Relaxed structures from a DFT study of the etch step (*Ge)SiH(OH)2 + HCl(g) → *GeH + SiHCl(OH)2(g) (HCl breaking the last Si-Ge back bond) on Ge(111), with one H on each top Ge atom

They can include metastable forms, forms that only their symmetry keeps from distorting, and reference structures, such as a clean host or a free molecule. Many lattices were held, and may come from another functional. Learned potentials proposed many of the starting structures, and made any amorphous part.

A slab (1 Cl, 54 Ge, 21 H, 2 O and 1 Si atoms), relaxed in r2SCAN+rVV10 with the first 27 atoms held:
79
Lattice="11.9997 0 0 -5.9999 10.3921 0 0 0 27.5" pbc="T T F"
H 0 0 6
H 4 0 6
H 8 0 6
H -2 3.464 6
H 2 3.464 6
H 6 3.464 6
H -4 6.928 6
H 0 6.928 6
H 4 6.928 6
Ge 0 0 7.541
Ge 4 0 7.541
Ge 8 0 7.541
Ge -2 3.464 7.541
Ge 2 3.464 7.541
Ge 6 3.464 7.541
Ge -4 6.928 7.541
Ge 0 6.928 7.541
Ge 4 6.928 7.541
Ge 0 2.309 8.358
Ge 4 2.309 8.358
Ge 8 2.309 8.358
Ge -2 5.773 8.358
Ge 2 5.773 8.358
Ge 6 5.773 8.358
Ge -4 9.237 8.358
Ge 0 9.237 8.358
Ge 4 9.237 8.358
Ge -0.003 2.307 10.797
Ge 4.003 2.306 10.796
Ge 8 2.308 10.797
Ge -2.002 5.77 10.792
Ge 2.002 5.773 10.798
Ge 6 5.769 10.796
Ge -3.999 9.233 10.794
Ge -0.001 9.234 10.793
Ge 3.998 9.238 10.797
Ge 6.003 1.149 11.612
Ge 2.002 1.151 11.607
Ge 10 1.153 11.625
Ge 0.001 4.617 11.609
Ge 4.002 4.613 11.62
Ge 8.002 4.617 11.618
Ge -1.999 8.078 11.611
Ge 1.999 8.082 11.616
Ge 6 8.079 11.609
Ge 2.012 1.14 14.052
Ge 6.005 1.151 14.053
Ge 9.993 1.156 14.072
Ge -0.008 4.623 14.052
Ge 4.015 4.63 14.067
Ge 8 4.62 14.063
Ge -2.003 8.076 14.053
Ge 2.01 8.077 14.059
Ge 5.987 8.057 14.052
Ge 2.002 3.461 14.804
Ge 6.01 3.454 14.849
Ge 0.003 6.93 14.845
Ge -1.988 10.383 14.847
Ge 6.003 10.378 14.817
Ge -1.999 3.466 14.856
Ge 3.992 6.924 14.901
Ge 7.999 6.927 14.855
Ge 1.998 10.384 14.856
H 6.032 3.429 16.396
H -1.988 3.474 16.406
H 1.959 3.459 16.372
H -3.991 6.935 16.402
H -0.001 6.922 16.394
H -5.964 10.386 16.378
H -1.992 10.388 16.398
H 1.996 10.389 16.404
Si 4.083 6.948 17.287
H 4.98 9.026 17.384
H 3.056 3.267 17.628
O 5.329 5.993 17.753
O 4.295 8.486 17.794
H 2.809 6.487 17.89
H 5.107 5.111 18.079
Cl 3.845 3.141 18.651

A slab (1 Cl, 54 Ge, 21 H, 2 O and 1 Si atoms), relaxed in r2SCAN+rVV10 with the first 27 atoms held:
79
Lattice="11.9997 0 0 -5.9999 10.3921 0 0 0 27.5" pbc="T T F"
H 0 0 6
H 4 0 6
H 8 0 6
H -2 3.464 6
H 2 3.464 6
H 6 3.464 6
H -4 6.928 6
H 0 6.928 6
H 4 6.928 6
Ge 0 0 7.541
Ge 4 0 7.541
Ge 8 0 7.541
Ge -2 3.464 7.541
Ge 2 3.464 7.541
Ge 6 3.464 7.541
Ge -4 6.928 7.541
Ge 0 6.928 7.541
Ge 4 6.928 7.541
Ge 0 2.309 8.358
Ge 4 2.309 8.358
Ge 8 2.309 8.358
Ge -2 5.773 8.358
Ge 2 5.773 8.358
Ge 6 5.773 8.358
Ge -4 9.237 8.358
Ge 0 9.237 8.358
Ge 4 9.237 8.358
Ge -0.002 2.31 10.795
Ge 4.002 2.31 10.793
Ge 8 2.31 10.795
Ge -1.999 5.773 10.793
Ge 2.001 5.774 10.795
Ge 6.003 5.777 10.798
Ge -3.999 9.237 10.796
Ge 0.004 9.237 10.793
Ge 4.004 9.239 10.798
Ge 2.002 1.156 11.605
Ge 6.002 1.152 11.611
Ge 9.999 1.156 11.618
Ge 0.002 4.618 11.612
Ge 4.004 4.62 11.612
Ge 8.003 4.618 11.615
Ge -1.995 8.082 11.606
Ge 2.005 8.082 11.613
Ge 6.003 8.083 11.628
Ge 2.006 1.156 14.044
Ge -1.991 8.084 14.047
Ge 6.004 1.148 14.053
Ge 10 1.157 14.061
Ge 0.002 4.618 14.056
Ge 4.006 4.619 14.056
Ge 8.001 4.609 14.059
Ge 2.006 8.08 14.057
Ge 5.994 8.088 14.077
Ge 0.009 0.015 14.84
Ge 2.006 3.463 14.836
Ge 6.002 3.453 14.841
Ge -3.989 6.925 14.827
Ge 0.006 6.926 14.843
Ge -1.999 10.39 14.838
Ge 2.005 10.387 14.849
Ge -1.995 3.464 14.851
Ge 4 6.922 14.854
H 0.022 0.046 16.387
H 6.008 3.425 16.387
H -1.991 3.464 16.402
H 2.009 3.454 16.386
H -3.948 6.926 16.386
H 0.004 6.929 16.393
H 3.991 6.917 16.393
H -2.005 10.381 16.39
H 2.01 10.382 16.399
H 6.768 8.247 17.398
O 6.072 8.326 18.059
Cl 5.922 5.341 18.668
Si 6.089 7.293 19.305
O 7.497 7.448 20.108
H 4.911 7.601 20.121
H 7.786 6.727 20.671

A slab (1 Cl, 54 Ge, 21 H, 2 O and 1 Si atoms), relaxed in r2SCAN+rVV10 with the first 27 atoms held:
79
Lattice="11.9997 0 0 -5.9999 10.3921 0 0 0 27.5" pbc="T T F"
H 0 0 6
H 4 0 6
H 8 0 6
H -2 3.464 6
H 2 3.464 6
H 6 3.464 6
H -4 6.928 6
H 0 6.928 6
H 4 6.928 6
Ge 0 0 7.541
Ge 4 0 7.541
Ge 8 0 7.541
Ge -2 3.464 7.541
Ge 2 3.464 7.541
Ge 6 3.464 7.541
Ge -4 6.928 7.541
Ge 0 6.928 7.541
Ge 4 6.928 7.541
Ge 0 2.309 8.358
Ge 4 2.309 8.358
Ge 8 2.309 8.358
Ge -2 5.773 8.358
Ge 2 5.773 8.358
Ge 6 5.773 8.358
Ge -4 9.237 8.358
Ge 0 9.237 8.358
Ge 4 9.237 8.358
Ge 0 2.312 10.797
Ge 3.999 2.311 10.795
Ge 8 2.304 10.794
Ge -1.997 5.773 10.794
Ge 2.001 5.775 10.797
Ge 5.998 5.77 10.794
Ge -3.998 9.24 10.794
Ge -0.001 9.234 10.795
Ge 3.998 9.239 10.794
Ge 5.999 1.15 11.61
Ge 2.002 1.156 11.615
Ge 10.003 1.154 11.616
Ge 0.004 4.619 11.618
Ge 4 4.618 11.621
Ge 8.003 4.615 11.6
Ge -2.001 8.081 11.618
Ge 2.001 8.082 11.615
Ge 6.001 8.082 11.601
Ge 8.003 4.606 14.039
Ge 5.986 8.08 14.041
Ge 6.001 1.144 14.052
Ge 2.003 1.154 14.058
Ge 9.999 1.151 14.061
Ge 0.003 4.619 14.062
Ge 4.004 4.62 14.069
Ge -1.992 8.084 14.065
Ge 2.006 8.075 14.059
Ge -1.997 3.461 14.842
Ge 6.011 3.453 14.832
Ge 7.994 6.92 14.81
Ge -5.996 10.386 14.839
Ge 2.001 10.385 14.848
Ge 4 0.001 14.856
Ge 2.001 3.462 14.852
Ge 0.005 6.925 14.856
Ge 4.004 6.925 14.876
H 4.006 0.001 16.405
H 1.991 3.448 16.401
H 6.059 3.444 16.379
H 9.992 3.465 16.393
H 0.003 6.927 16.404
H 7.975 6.904 16.374
H -5.988 10.376 16.39
H 1.998 10.39 16.397
Si 4.043 6.962 17.258
H 6.229 6.288 17.362
O 5.382 6.136 17.799
H 4.042 8.358 17.753
O 2.744 6.239 17.919
H 2.742 5.276 17.995
H 4.939 4.475 18.436
Cl 4.261 3.412 18.776

A slab (1 Cl, 54 Ge, 21 H, 2 O and 1 Si atoms), relaxed in r2SCAN+rVV10 with the first 27 atoms held:
79
Lattice="11.9997 0 0 -5.9999 10.3921 0 0 0 27.5" pbc="T T F"
H 0 0 6
H 4 0 6
H 8 0 6
H -2 3.464 6
H 2 3.464 6
H 6 3.464 6
H -4 6.928 6
H 0 6.928 6
H 4 6.928 6
Ge 0 0 7.541
Ge 4 0 7.541
Ge 8 0 7.541
Ge -2 3.464 7.541
Ge 2 3.464 7.541
Ge 6 3.464 7.541
Ge -4 6.928 7.541
Ge 0 6.928 7.541
Ge 4 6.928 7.541
Ge 0 2.309 8.358
Ge 4 2.309 8.358
Ge 8 2.309 8.358
Ge -2 5.773 8.358
Ge 2 5.773 8.358
Ge 6 5.773 8.358
Ge -4 9.237 8.358
Ge 0 9.237 8.358
Ge 4 9.237 8.358
Ge 0.002 2.309 10.797
Ge 4.002 2.307 10.795
Ge 8.002 2.304 10.796
Ge -1.999 5.768 10.795
Ge 2 5.769 10.794
Ge 5.999 5.769 10.794
Ge -3.998 9.237 10.794
Ge -0.001 9.232 10.793
Ge 4.002 9.237 10.794
Ge 6.002 1.148 11.612
Ge 2.003 1.152 11.615
Ge 10.005 1.153 11.619
Ge 0.002 4.617 11.622
Ge 4.001 4.614 11.613
Ge 8.001 4.613 11.61
Ge -2.001 8.077 11.612
Ge 2.002 8.079 11.604
Ge 6.003 8.079 11.606
Ge 2.008 8.068 14.045
Ge 5.986 8.079 14.048
Ge 2.004 1.15 14.057
Ge 5.997 1.152 14.056
Ge 10.011 1.152 14.065
Ge 0.002 4.611 14.067
Ge 4 4.613 14.054
Ge 7.999 4.604 14.052
Ge -1.994 8.082 14.057
Ge 6.001 3.458 14.845
Ge 0.006 6.923 14.844
Ge 7.998 6.921 14.816
Ge 2.004 10.382 14.824
Ge 2.004 3.456 14.852
Ge 10.001 3.46 14.855
Ge 3.998 6.915 14.869
Ge -5.99 10.384 14.852
Ge -1.997 10.388 14.853
H 6.013 3.446 16.39
H 2.012 3.451 16.401
H 9.994 3.46 16.404
H -3.994 6.927 16.378
H 0.017 6.935 16.395
H -5.981 10.382 16.399
H -1.993 10.384 16.402
H 2.005 10.374 16.384
Si 4.042 6.978 17.25
H 3.363 9.142 17.377
H 6.282 6.664 17.496
O 5.441 6.313 17.815
O 3.991 8.527 17.772
H 2.986 6.132 17.853
H 5.498 4.698 18.67
Cl 5.484 3.524 19.23

A slab (1 Cl, 54 Ge, 21 H, 2 O and 1 Si atoms), relaxed in r2SCAN+rVV10 with the first 27 atoms held:
79
Lattice="11.9997 0 0 -5.9999 10.3921 0 0 0 27.5" pbc="T T F"
H 0 0 6
H 4 0 6
H 8 0 6
H -2 3.464 6
H 2 3.464 6
H 6 3.464 6
H -4 6.928 6
H 0 6.928 6
H 4 6.928 6
Ge 0 0 7.541
Ge 4 0 7.541
Ge 8 0 7.541
Ge -2 3.464 7.541
Ge 2 3.464 7.541
Ge 6 3.464 7.541
Ge -4 6.928 7.541
Ge 0 6.928 7.541
Ge 4 6.928 7.541
Ge 0 2.309 8.358
Ge 4 2.309 8.358
Ge 8 2.309 8.358
Ge -2 5.773 8.358
Ge 2 5.773 8.358
Ge 6 5.773 8.358
Ge -4 9.237 8.358
Ge 0 9.237 8.358
Ge 4 9.237 8.358
Ge 0.002 2.306 10.795
Ge 4.001 2.308 10.796
Ge 8 2.307 10.796
Ge -2.002 5.775 10.791
Ge 2.005 5.774 10.795
Ge 5.998 5.772 10.795
Ge -3.996 9.24 10.795
Ge 0.003 9.239 10.795
Ge 4.002 9.24 10.795
Ge 2.004 1.154 11.62
Ge 6.001 1.153 11.62
Ge 10.002 1.155 11.62
Ge 0 4.619 11.595
Ge 4.002 4.614 11.618
Ge 8.001 4.619 11.608
Ge -1.995 8.082 11.612
Ge 2.005 8.083 11.612
Ge 6.004 8.083 11.607
Ge -0.002 4.615 14.031
Ge 5.99 8.082 14.05
Ge 2.002 1.151 14.065
Ge 6 1.162 14.063
Ge 10 1.155 14.066
Ge 4.002 4.621 14.061
Ge 7.996 4.609 14.051
Ge -1.992 8.093 14.058
Ge 2.013 8.087 14.056
Ge -1.995 3.468 14.839
Ge 1.991 3.466 14.828
Ge -3.995 6.927 14.816
Ge 0.012 6.921 14.826
Ge 4.006 0.005 14.861
Ge 7.998 0.003 14.853
Ge 6.002 3.467 14.861
Ge 4 6.924 14.876
Ge -5.999 10.389 14.85
H 7.998 0.001 16.402
H -1.982 3.477 16.389
H 1.932 3.47 16.373
H 6.034 3.467 16.404
H -3.968 6.94 16.378
H 0.036 6.895 16.383
H -5.991 10.377 16.402
H -1.992 10.374 16.408
Si 4.146 6.796 17.253
H 6.404 6.577 17.392
H 2.187 5.702 17.59
O 5.586 6.178 17.707
O 3.114 5.645 17.839
H 3.865 8.108 17.892
H 3.662 3.89 18.235
Cl 3.926 2.635 18.447

A slab (1 Cl, 54 Ge, 21 H, 2 O and 1 Si atoms), relaxed in r2SCAN+rVV10 with the first 27 atoms held:
79
Lattice="11.9997 0 0 -5.9999 10.3921 0 0 0 27.5" pbc="T T F"
H 0 0 6
H 4 0 6
H 8 0 6
H -2 3.464 6
H 2 3.464 6
H 6 3.464 6
H -4 6.928 6
H 0 6.928 6
H 4 6.928 6
Ge 0 0 7.541
Ge 4 0 7.541
Ge 8 0 7.541
Ge -2 3.464 7.541
Ge 2 3.464 7.541
Ge 6 3.464 7.541
Ge -4 6.928 7.541
Ge 0 6.928 7.541
Ge 4 6.928 7.541
Ge 0 2.309 8.358
Ge 4 2.309 8.358
Ge 8 2.309 8.358
Ge -2 5.773 8.358
Ge 2 5.773 8.358
Ge 6 5.773 8.358
Ge -4 9.237 8.358
Ge 0 9.237 8.358
Ge 4 9.237 8.358
Ge -0.002 2.31 10.795
Ge 4.001 2.311 10.794
Ge 8 2.311 10.796
Ge -2.001 5.775 10.794
Ge 2.003 5.774 10.796
Ge 6.003 5.772 10.796
Ge -4.001 9.236 10.794
Ge 0.001 9.236 10.792
Ge 4 9.237 10.795
Ge 2.001 1.154 11.608
Ge 6.001 1.152 11.607
Ge 10 1.153 11.615
Ge 0.001 4.619 11.611
Ge 4.004 4.618 11.618
Ge 8.004 4.619 11.621
Ge -1.999 8.083 11.612
Ge 2.001 8.083 11.612
Ge 6.001 8.08 11.611
Ge 6.005 1.155 14.047
Ge 2.012 1.144 14.052
Ge 9.994 1.155 14.06
Ge -0.007 4.625 14.054
Ge 4.019 4.636 14.065
Ge 8.003 4.622 14.067
Ge -2.002 8.08 14.054
Ge 2.014 8.079 14.053
Ge 5.994 8.063 14.054
Ge 2.006 3.466 14.806
Ge 6.011 3.457 14.85
Ge 0.007 6.935 14.837
Ge -1.985 10.387 14.843
Ge 1.998 10.386 14.847
Ge 6.003 10.384 14.818
Ge -1.998 3.462 14.851
Ge -3.997 6.929 14.859
Ge 3.997 6.932 14.896
H 0.023 0.003 16.379
H 4.011 0.004 16.393
H 7.996 -0.001 16.395
H 6.038 3.417 16.395
H -1.987 3.458 16.4
H 1.975 3.466 16.374
H -3.983 6.942 16.406
H 0.005 6.93 16.387
Si 4.101 6.94 17.279
H 4.95 9.035 17.413
H 3.138 3.271 17.621
O 5.371 5.987 17.682
O 4.288 8.468 17.824
H 2.847 6.439 17.889
H 5.17 5.13 18.081
Cl 3.919 3.122 18.645
